Calculated properties

reaction MoO2F2(g) + 8/3 BH3(g) → Mo(s) + 2/3 BF3(g) + 2 BH2OH(g) + H2(g) by optB88-vdW//rev-vdW-DF2 (remark: this method missed its lab check, putting depositions too far uphill) -> ΔE$_{elec}$ of reaction -4.93 eV, thermodynamic driving force as ΔG of reaction at 200 °C, each gas at 1 bar -4.56 eV, thermodynamic driving force as ΔG of reaction at 300 °C, each gas at 1 bar -4.53 eV, thermodynamic driving force as ΔG of reaction at 400 °C, each gas at 1 bar -4.50 eV
reaction Ru(cod)(CO)3(g) + 19 N2O(g) → Ru(s) + 11 CO2(g) + 6 H2(g) + 19 N2(g), cod: 1,5-cyclooctadiene by optB88-vdW//rev-vdW-DF2 (remark: this method missed its lab check, putting depositions too far uphill) -> ΔE$_{elec}$ of reaction -45.14 eV, thermodynamic driving force as ΔG of reaction at 200 °C, each gas at 1 bar -57.73 eV, thermodynamic driving force as ΔG of reaction at 300 °C, each gas at 1 bar -59.95 eV, thermodynamic driving force as ΔG of reaction at 400 °C, each gas at 1 bar -62.21 eV
reaction Rh(hfac)(CO)2(g) + 2 CH3CH2OH(g) → Rh(s) + 2 CH2CO(g) + 3/2 C2H2(g) + 4 CO(g) + 6 HF(g), hfac: hexafluoroacetylacetonate by RPBE//rev-vdW-DF2 (remark: this method missed its lab check, putting depositions too far uphill) -> ΔE$_{elec}$ of reaction 6.18 eV, thermodynamic driving force as ΔG of reaction at 200 °C, each gas at 1 bar -2.44 eV, thermodynamic driving force as ΔG of reaction at 300 °C, each gas at 1 bar -4.05 eV, thermodynamic driving force as ΔG of reaction at 400 °C, each gas at 1 bar -5.65 eV